Calculated properties

La3CuCl3 (I4132) by r²SCAN+rVV10 (remark: the magnetic order is undecided) → magnetic moment 0.10 μB/atom
L11 NiCu by r2SCAN meta-GGA → shear modulus 81 GPa, Young's modulus 214 GPa [expt.: Cu0.5Ni0.5 (alloy, Fm-3m): Young's modulus 200 GPa (film, homogeneous annealed foil, (111) texture, in-plane, microtensile test)]
Sc2BiS (R-3m) by r2SCAN meta-GGA → spread of the superconducting gap over the Fermi surface in r2SCAN 48 %, coherence length without defects in r2SCAN 323 nm, London penetration depth without defects in r2SCAN 67 nm, product of λ and the phonons' mean square energy in r2SCAN 221 meV², logarithmic mean energy of the phonons that couple in r2SCAN 17.9 meV, depairing current density without defects 7.01 MA/cm²
CdI2-type GeI2 (P-3m1) by rev-vdW-DF2 → formation energy -0.35 eV/atom [expt.: formation enthalpy -88.002 kJ/mol, or -0.30403 eV/atom (298 K)]